Compound  Space group  Case  Theory  Calculated lowest direct bandgap [eV]
SiGe  P-3m1  +4.5% biaxial strain in the (0001) plane, other dimensions held  LAK  0.229